Task: estimate the r2SCAN+rVV10 result for orthorhombic MoO₂Cl₂·H₂O (Pmn2₁).
Answer: nearest-neighbour O–H distance 0.97 Å, nearest-neighbour Mo–O distance 1.67 Å and nearest-neighbour Mo–Cl distance 2.33 Å

Q: What does r2SCAN give for ilmenite silver antimonate?
A: The nearest-neighbour Sb–O distance is 1.99 Å and the nearest-neighbour Ag–O distance is 2.39 Å.

Task: estimate the r2SCAN result for hexagonal AuNbS₂ (P6₃/mmc).
Answer: nearest-neighbour Au–S distance 2.32 Å and nearest-neighbour Nb–S distance 2.47 Å

Q: What does r2SCAN give for CaIrIn5 (P4/mmm)?
A: The nearest-neighbour Ir–In distance is 2.77 Å, the nearest-neighbour In–In distance is 2.97 Å and the nearest-neighbour Ca–In distance is 3.25 Å.

Q: What does r2SCAN give for tetragonal F₈Pb₃Ra (I4/mmm)?
A: The nearest-neighbour Pb–F distance is 2.58 Å and the nearest-neighbour Ra–F distance is 2.72 Å.

Q: What does r2SCAN+rVV10 give for monoclinic AcMnRbSe₃ (P2₁/m)?
A: The nearest-neighbour Mn–Se distance is 2.48 Å, the nearest-neighbour Ac–Se distance is 3.07 Å and the nearest-neighbour Rb–Se distance is 3.47 Å.

Q: What does r2SCAN give for orthorhombic CaCuPdY (Amm2)?
A: The nearest-neighbour Pd–Cu distance is 2.66 Å, the nearest-neighbour Y–Cu distance is 2.95 Å and the nearest-neighbour Ca–Cu distance is 3.01 Å.

Task: estimate the r2SCAN result for BaRhAsF (P4/nmm).
Answer: nearest-neighbour Rh–As distance 2.46 Å and nearest-neighbour Ba–F distance 2.63 Å

Q: What does r2SCAN give for rhombohedral CmIrH₆ (R3̄m)?
A: The nearest-neighbour Ir–H distance is 1.65 Å and the shortest Cm–H bond length is 2.50 Å.

Q: What does r2SCAN give for tetragonal AgAu₁₄Mg (P4/mmm)?
A: The nearest-neighbour Au–Au distance is 2.88 Å, the nearest-neighbour Mg–Au distance is 2.89 Å and the nearest-neighbour Ag–Au distance is 2.90 Å.

Q: What does r2SCAN give for orthorhombic BiGaMg₆ (Amm2)?
A: The nearest-neighbour Mg–Mg distance is 3.06 Å, the nearest-neighbour Mg–Ga distance is 3.12 Å and the nearest-neighbour Mg–Bi distance is 3.16 Å.

Task: estimate the r2SCAN result for orthorhombic Au₂Cu₃Zn₃ (Pmmm).
Answer: nearest-neighbour Cu–Zn distance 2.66 Å, nearest-neighbour Cu–Au distance 2.67 Å and nearest-neighbour Au–Zn distance 2.68 Å

Task: estimate the r2SCAN+rVV10 result for monoclinic Hg₂I₆Rb₂U (C2/m).
Answer: nearest-neighbour U–I distance 3.02 Å, nearest-neighbour Rb–I distance 3.64 Å and nearest-neighbour Hg–I distance 3.68 Å

Task: estimate the r2SCAN result for cubic Sc₆Se₈Ti (Fm3̄m).
Answer: nearest-neighbour Sc–Se distance 2.71 Å and nearest-neighbour Ti–Se distance 2.71 Å

Task: estimate the r2SCAN result for rhombohedral GaNi₃Sc₄ (R3̄m).
Answer: nearest-neighbour Sc–Ni distance 2.66 Å and nearest-neighbour Sc–Ga distance 2.81 Å

Q: What does r2SCAN give for monoclinic AgAu₂Pd₆ (C2/m)?
A: The nearest-neighbour Pd–Pd distance is 2.78 Å, the nearest-neighbour Pd–Au distance is 2.80 Å and the nearest-neighbour Pd–Ag distance is 2.81 Å.